## CH3OH adsorbed on CH2CHCH2-precovered Ir(211) with 1.8 CH2CHCH2 per nm², 1.09 nm² cell
r2SCAN+rVV10//rev-vdW-DF2 results
remark: the same calculation in rev-vdW-DF2 missed its lab check on clean surfaces
adsorption energy (negative values indicate binding): -0.89 eV
ΔΔE_ads vs. clean surface (positive = weaker binding): 0.22 eV

## thermal ALD of TiSi2 on Si-terminated C49-TiSi2(021) (axes a < c < b) from TiCpCl3, then SiH2Cl2, doses: 10 Pa for 2 s then 100 Pa for 10 s, with 5 s purges
a mean-field microkinetic model on optB88-vdW//rev-vdW-DF2 (worse than guessing on published processes) results
remark: this model missed its lab check; the model has no sink for the precursor's carbon, so any that stays limits growth; some by-products' volatility is assumed; saturation is unsure, as dense layers rebuild the surface; no growth of TiSi2, with solid SiC favoured; that may be false, as this functional puts deposition too far uphill
net Si growth per cycle at 300 °C: 0.00 atoms/nm²
net Ti growth per cycle at 300 °C: 0.00 atoms/nm²

## substitutional In at the Mo site 4.6 Å below the Si-terminated (10-11) surface of hexagonal MoSi2
BEEF-vdW on rescaled rev-vdW-DF2 geometries results
remark: the same calculation in rev-vdW-DF2 missed its lab check on pure metals
substitutional incorporation energy (In source: gaseous InH3 minus 3/2 H2, Mo sink: crystalline Mo): 2.82 eV

## rock-salt MgO supercell with 2 of its 16 Mg atoms replaced by Be, one quasi-random cell, (111) film at -1% biaxial strain, space group P1, pseudocubic axes a ≤ b ≤ c
r2SCAN+rVV10 results
remark: this method missed its lab check; r2SCAN+rVV10 missed a lab check of how strain shifts anatase's soft mode
soft-mode frequency along the b axis: 473 1/cm
soft-mode fraction of the ionic dielectric constant along b: 0.16